[HSE06 on r²SCAN geometries] In-Ga-Zn oxide (amorphous, 2:1:3 metal atomic ratio), Zn atom (with a share of the trapped electrons; neighbours O at 2.02, 2.08 and 2.10 Å; nearest metal Zn at 2.43 Å; 1.63 Å from the defect) at an O vacancy (charge 0; the missing O was bonded to 1 In, 1 Ga and 2 Zn; nearest metals Zn at 1.6 Å, Zn at 1.6 Å, In at 2.0 Å, Ga at 2.3 Å and Zn at 3.3 Å) (remark: such values missed their lab check; a learned potential made the glass): quadrupole coupling C_Q of ⁶⁷Zn = 21.9 MHz, field-gradient asymmetry η = 0.09
[HSE06 on r²SCAN geometries] a-InZnO (In:Zn = 1:1), Zn atom (bonded to 4 O; 3.93 Å from the defect) at interstitial H (charge +1; as a hydroxyl; nearest metals In at 2.4 Å, Zn at 2.4 Å, In at 2.7 Å, Zn at 2.7 Å and In at 2.7 Å) (remark: such values missed their lab check; a learned potential made the glass): quadrupole coupling C_Q of ⁶⁷Zn = 27.9 MHz
[LAK on r²SCAN geometries] In-Ga-Zn oxide (amorphous, 1:3:6 metal atomic ratio), Zn atom (bonded to 4 O at 1.93 to 2.12 Å), defect-free quenched configuration #8 (remark: such values missed their lab check; a learned potential made the glass): quadrupole coupling C_Q of ⁶⁷Zn = 20.5 MHz
[r²SCAN with semicore states] a-GaZnO (Ga:Zn = 1:1), Zn atom (bonded to 4 O at 1.95 to 2.10 Å), defect-free quenched configuration #7 (remark: such values missed their lab check; a learned potential made the glass): quadrupole coupling C_Q of ⁶⁷Zn = -22.6 MHz
[LAK on r²SCAN geometries] a-InZnO (In:Zn = 1:2), Zn atom (bonded to 5 O; 2.48 Å from the defect) at interstitial H (charge -1; as a hydroxyl; nearest metals Zn at 2.5 Å, In at 2.8 Å, Zn at 2.9 Å, Zn at 3.1 Å and In at 3.1 Å) (remark: such values missed their lab check; a learned potential made the glass; it may ionize in a larger cell; metals trap two of the electrons, and in HSE06 such forms are almost never as stable as charge +1): quadrupole coupling C_Q of ⁶⁷Zn = 10.5 MHz
[r²SCAN] a-GaZnO (Ga:Zn = 2:1), Zn atom (bonded to 5 O; 2.07 Å from the defect) at an O vacancy with one H 3.6 Å away (charge -1; as H on metal; the missing O was bonded to 2 Ga and 1 Zn; the metals nearest to the vacant site are Ga at 1.5 Å, Ga at 1.6 Å, Zn at 2.1 Å, Ga at 3.2 Å and Ga at 3.2 Å) (remark: such values missed their lab check; a learned potential made the glass; metals trap two of the electrons; includes a lasting rearrangement of the glass): quadrupole coupling C_Q of ⁶⁷Zn = -11.2 MHz, field-gradient asymmetry η = 0.64
[r²SCAN] a-InZnO (In:Zn = 1:3), Zn atom (bonded to 3 O; to 4 O without the defect; 2.96 Å from the defect) at interstitial H (charge -1; as H on metal; nearest metals Zn at 1.6 Å, Zn at 1.9 Å, In at 2.2 Å, Zn at 3.0 Å and Zn at 3.1 Å) (remark: such values missed their lab check; a learned potential made the glass; usually not the lowest form at this charge): quadrupole coupling C_Q of ⁶⁷Zn = 50.8 MHz, field-gradient asymmetry η = 0.65
[LAK on r²SCAN geometries] a-GaZnO (Ga:Zn = 1:5), Zn atom (bonded to 4 O; 3.26 Å from the defect) at interstitial H (charge -1; as a hydroxyl; nearest metals Ga at 2.4 Å, Zn at 2.4 Å, Zn at 2.8 Å, Zn at 3.0 Å and Zn at 3.1 Å) (remark: such values missed their lab check; a learned potential made the glass; metals trap two of the electrons, and in HSE06 such forms are almost never as stable as charge +1; includes a lasting rearrangement of the glass): quadrupole coupling C_Q of ⁶⁷Zn = 20.9 MHz